We ran MACE-MPA-0 (machine-learned potential) on Ge2STe2 (#36) and found that its bulk modulus K is 32 GPa. We ran r2SCAN on Nb2V3W3 (Cmmm) and found that its bulk modulus K is 228 GPa. When AtFRa (#129) is calculated with PET-MAD-S 1.6 (machine-learned potential), the bulk modulus K is 23 GPa. We ran SevenNet-0 (machine-learned potential) on Co8Rh (#139) and found that its bulk modulus K is 193 GPa. We ran HSE06+D3(BJ) on ISiTe (#12) and found that its bulk modulus K is 21 GPa. When Hg2Zn2SeTe3 (P3m1) is calculated with PET-OMAD-S (machine-learned potential), the bulk modulus K is 46 GPa. We ran PET-OMAD-S (machine-learned potential) on ScTiP (P4/nmm) and found that its bulk modulus K is 120 GPa. We ran PBEsol on AsRu5Ta2 (#55) and found that its bulk modulus K is 282 GPa. When Bi3CuGeSe7 (P63) is calculated with MACE-MPA-0 (machine-learned potential), the bulk modulus K is 21 GPa. We ran PBEsol on BaGeNi (#64) and found that its bulk modulus K is 58 GPa. We ran PET-OMat-S (machine-learned potential) on Cs2KRbCa4Bi4 (I4mm) and found that its bulk modulus K is 15 GPa. We ran MACE-MPA-0 (machine-learned potential) on ordered Nb2Co2GaSb0.5As0.5 (#82) and found that its bulk modulus K is 177 GPa. When Co5Fe3SnTa3 (#8) is calculated with PET-OMat-S (machine-learned potential), the bulk modulus K is 165 GPa. We ran PBEsol on Co2NiCu (I-4m2) and found that its bulk modulus K is 217 GPa. When AlGe4Hf2 (#115) is calculated with PBEsol, the bulk modulus K is 110 GPa. When CrRhPt4 (Cm) is calculated with PET-OMat-S (machine-learned potential), the bulk modulus K is 213 GPa. When AlAuTi (#187) is calculated with PET-OMat-S (machine-learned potential), the bulk modulus K is 123 GPa. Experiment gives HfO2 (PbCl2 type, Pnma) a bulk modulus of 340 GPa. We ran PBE0 on rutile HfO2 and found that its bulk modulus K is 227 GPa. We ran PET-OMat-S (machine-learned potential) on Cd4Ni2Pd (#139) and found that its bulk modulus K is 91 GPa. When ordered SrS0.2Se0.8 (#139) is calculated with PBEsol, the bulk modulus K is 47 GPa. When AsBa2BiH2Mg2 (#11) is calculated with PET-OMAD-S (machine-learned potential), the bulk modulus K is 30 GPa. We ran PBEsol on B4C2Rh4UY (#65) and found that its bulk modulus K is 231 GPa. When HfZr7Si8 (Cm) is calculated with PET-MAD-S 1.6 (machine-learned potential), the bulk modulus K is 130 GPa. When As2BeCs4 (#166) is calculated with HSE06, the bulk modulus K is 13 GPa. We ran HSE06+D3(BJ) on ordered Al0.25Ga0.75SI (#8) and found that its bulk modulus K is 22 GPa. When B4TaV3 (#8) is calculated with PET-MAD-S 1.6 (machine-learned potential), the bulk modulus K is 249 GPa. When Ba2Bi2Ge (#12) is calculated with PET-OMat-S+D3(BJ) (machine-learned potential), the bulk modulus K is 32 GPa. When CaTl2PbBr6 (R3) is calculated with r2SCAN, the bulk modulus K is 21 GPa. When CHf6Sn (#148) is calculated with PET-OMAD-S (machine-learned potential), the bulk modulus K is 116 GPa. When Ta2Ti3WRu6 (Immm) is calculated with PET-OMat-S (machine-learned potential), the bulk modulus K is 228 GPa. We ran PET-OMat-S (machine-learned potential) on CoMo3Ta6W2 (#71) and found that its bulk modulus K is 223 GPa. When GePdPt (#156) is calculated with SevenNet-l3i5 (machine-learned potential) (remark: doubtful: it relaxed to a cell whose proportions differ from the given one's by over 8%), the bulk modulus K is 110 GPa.